Calculated properties

MgIn$_{2}$Se$_{4}$ (space group I$\bar{4}$), substitutional Hg on the In site (site 1 of 2), 1 out of 10 by rVV10 (remark: doubtful: the moment doesn't fit the electron count, so bands are partly filled on this k-mesh) => computed widest gap near the Fermi level 1.088 eV, computed gap between filled and empty levels 0.000 eV
La$_{6}$As$_{2}$S (space group C2/m) by AM05 (remark: doubtful: it includes the strain energy of another functional's geometry) => energy of formation -1.1 eV per atom
YPb2SbO6 (space group C2/m) by DD-PBE0 => computed widest gap near the Fermi level 3.613 eV, computed gap between filled and empty levels 3.613 eV
Ba$_{8}$Ga$_{3}$FeSe$_{4}$ (space group Cm) by SevenNet-l3i5 (machine-learned potential) => elastic Debye temperature 155.4 K
CrCuAl (space group P4/nmm), substitutional Ga on the Al site, 1 out of 8 by PBEsol => substitution energy 0.3 eV
CsHg$_{2}$GaTe$_{4}$ (space group I222), (001) surface plane, 18.9 Å thin film by HSEsol => computed smallest direct gap 2.103 eV
Ir$_{2}$Co$_{8}$NiPt (space group C2) by PBEsol => volume 12 Å³ per atom
ordered Mg$_{0.2}$Zn$_{0.8}$Rh (space group P4/mmm) by PET-OMAD-S (machine-learned potential) => volume 13 Å³ per atom
PdPS (space group P213), neutral S vacancy, 24-atom cell by r²SCAN => density of states within about 0.4 eV of the Fermi level 0.430 states/eV per atom
LiZr$_{3}$ (space group I4/mmm), substitutional Hf on the Li site, 1 out of 8 by r2SCAN+SOC (remark: doubtful: it includes the strain energy of another functional's geometry) => substitution energy -0.8 eV
Hg$_{2}$NbF$_{6}$ (space group P$\bar{3}$1m), (10$\bar{1}$0) surface plane, 17.3 Å thin film by SevenNet-0 (machine-learned potential) => surface energy 0.1 J/m²
Rh2NiAl4 (space group R-3m), (0001) surface, 13.3 Å film by r²SCAN => work function 4.4 eV
ordered In$_{0.5}$Ga$_{0.5}$S$_{0.25}$Se$_{0.75}$ (space group P3m1) by r2SCAN+D3(BJ) => lattice constant a 3.843 Å, lattice constant c 32.87 Å
ordered In$_{0.75}$Ga$_{0.25}$Se$_{0.25}$S$_{0.75}$ (space group Pm), neutral S vacancy (next to 3 In), calculated in a cell of 32 atoms by PBEsol (remark: doubtful: it relaxed to a cell whose proportions differ from the given one's by over 8%) => computed widest gap near the Fermi level 0.581 eV, computed gap between filled and empty levels 0.581 eV
Ra$_{4}$Mg$_{4}$Sb$_{3}$PH$_{4}$ (space group P3m1) by PET-MAD-S 1.6 (machine-learned potential) => shear modulus (Hill average) 17.70 GPa, Young's modulus (Hill average) 45.64 GPa, elastic constant C11 70.91 GPa, elastic constant C12 28.80 GPa, elastic constant C13 24.32 GPa, elastic constant C33 41.90 GPa
LiMnO$_{2}$ (space group Fddd), substitutional Pb on the Li site, 1 out of 8 by HSE06 => computed widest gap near the Fermi level 1.957 eV, computed gap between filled and empty levels 1.957 eV, net spin moment of the cell 1 μB
Ag3Cu (space group R-3m), (11-20) surface, 12.7 Å film by r²SCAN => mean distance to the nearest neighbour 2.657 Å, distance between the film's outermost nuclei 11.52 Å, shortest distance between two atoms 2.440 Å
Ag$_{3}$Cu$_{2}$ (space group I4/mmm), (110) surface plane, 4.0 Å thin film by LDA => work function 5.0 eV
GeO$_{2}$ (space group Pna2$_{1}$) by TASK => computed band gap 5.7 eV [observed: GeO2 (amorphous): optical gap = 5.63 eV]
UCu$_{2}$P$_{2}$O$_{10}$ (space group C2/m), substitutional N on the O site (site 4 of 4), 1 out of 20 by PBEsol+U => computed widest gap near the Fermi level 1.175 eV, computed gap between filled and empty levels 0.742 eV
Rh$_{3}$NiAl$_{4}$ (space group P4/mmm) by HSE06 => density of states within about 0.4 eV of the Fermi level 0.252 states/eV per atom
Ni4Au3In3 (space group P2/m) by PBEsol => density of states within about 0.4 eV of the Fermi level 0.621 states/eV per atom
Co$_{2}$ZnAl$_{3}$ (space group P4/mmm) by r2SCAN+rVV10 => density of states within about 0.2 eV of the Fermi level 0.233 states/eV per atom, spin polarisation near the Fermi level 46.03 %, largest spin moment on one atom 0.784 μB
Ga$_{2}$S$_{2}$Se (space group I4$_{1}$md) by r2SCAN+D3(BJ) (remark: doubtful: it includes the strain energy of another functional's geometry) => energy of formation -0.8 eV per atom